Simulation summary

A Tb(Sr) center in Al2SrSe4 (space group Cccm) was studied in r2SCAN+rVV10 with HSE06 band edges (remark: 4f levels left out), where its (+1/0) level relative to the valence band maximum equals 3.18 eV, its (+1/0) level's depth below the conduction band minimum equals 0.92 eV, its (0/−1) level relative to the valence band maximum equals 3.83 eV, its (0/−1) level's depth below the conduction band minimum equals 0.27 eV, its (−1/−2) level relative to the valence band maximum equals 4.08 eV and its (−1/−2) level's depth below the conduction band minimum equals 0.02 eV.
Within hybrid DFT (HSE06), a Mg(Li) center in Li4CaB10O20H4 (space group Pnc2) (on the 4c site with fractional coordinates (0.32, 0.55, 0.19)) is found to have a (+1/−1) level relative to the valence band maximum of 4.64 eV and a (+1/−1) level's depth below the conduction band minimum of 2.22 eV.
Na on Cs's site in CsNO2 (space group P3121) was studied in r2SCAN with HSE06 band edges, where its (+1/0) level relative to the valence band maximum equals 1.56 eV and its (+1/0) level's depth below the conduction band minimum equals 2.73 eV.
Within PBE0, the (Ga(Al)–Ca(Al)) defect complex in 2H-aluminium nitride is found to have a (+1/0) level relative to the valence band maximum of 0.84 eV and a (0/−1) level relative to the valence band maximum of 1.45 eV.
Within hybrid DFT (HSE06), a Cl(O) center in orthorhombic lead(II) zirconate (Wyckoff position 4f (0, 0.5, 0.27)) is found to have a (+1/−1) level relative to the valence band maximum of 3.73 eV and a (+1/−1) level's depth below the conduction band minimum of 0.16 eV.
Within r2SCAN with HSE06 band edges, a V(O) center in GaLaOS2 (space group Pbcm) (remark: further charges may be stable) is found to have a (0/−2) level relative to the valence band maximum of 2.71 eV and a (0/−2) level's depth below the conduction band minimum of 0.33 eV.
A K(i) center in antifluorite dipotassium telluride was studied in DD-RSH-CAM, where its (+1/0) level relative to the valence band maximum equals 4.09 eV and its (+1/0) level's depth below the conduction band minimum equals 0.14 eV.
Within DD-RSH-CAM, an O(F) center in rhombohedral samarium oxide fluoride (remark: 4f levels left out) is found to have a (+1/0) level relative to the valence band maximum of 0.46 eV, a (+1/0) level's depth below the conduction band minimum of 7.54 eV, a (0/−1) level relative to the valence band maximum of 2.45 eV and a (0/−1) level's depth below the conduction band minimum of 5.54 eV.
Within DD-RSH-CAM, a Cl(S) center in HP2-silicon(IV) sulfide (space group P21/c) (at (0.41, 0.14, 0.58) on a 4e lattice site) is found to have a (+1/0) level relative to the valence band maximum of 2.99 eV, a (+1/0) level's depth below the conduction band minimum of 1.69 eV, a (0/−1) level relative to the valence band maximum of 3.54 eV and a (0/−1) level's depth below the conduction band minimum of 1.15 eV.
A H(i) center in Mg5Rb2As4 (space group Cmcm) was studied in hybrid DFT (HSE06), where its (+1/−1) level relative to the valence band maximum equals 1.19 eV and its (+1/−1) level's depth below the conduction band minimum equals 0.91 eV.
A Bi(i) center in bismuth(III) iodide (BiI3) (space group P-31m) was studied in hybrid DFT (HSE06) (remark: further charges may be stable), where its (+3/+1) level relative to the valence band maximum equals 1.71 eV, its (+3/+1) level's depth below the conduction band minimum equals 1.17 eV, its (+1/−1) level relative to the valence band maximum equals 1.75 eV and its (+1/−1) level's depth below the conduction band minimum equals 1.13 eV.
Within r2SCAN+rVV10 with HSE06 band edges, a F(Se) center in RbBSe3 (space group P21/c) (at (0.04, 0.69, 0.86) on a 4e lattice site) is found to have a (+1/0) level relative to the valence band maximum of 0.91 eV, a (+1/0) level's depth below the conduction band minimum of 1.59 eV, a (0/−1) level relative to the valence band maximum of 0.92 eV and a (0/−1) level's depth below the conduction band minimum of 1.58 eV.